Computed values

r²SCAN+rVV10 gives CaInTe2 (P4/mmm) a λ at the reflectance dip of 400 nm and a minimum reflectance of the dip of 27 %.
r²SCAN predicts that Sc4ON3 (Pm-3m) has a λ at the reflectance dip of 630 nm and a minimum reflectance of the dip of 2 %.
r²SCAN predicts that La3Ir2 (P-3m1) has a λ at the reflectance dip of 730 nm and a minimum reflectance of the dip of 31 %.
r²SCAN+rVV10 predicts that BaAg2BiS4 (I-42m) has a λ at the reflectance dip of 440 nm and a minimum reflectance of the dip of 29 %.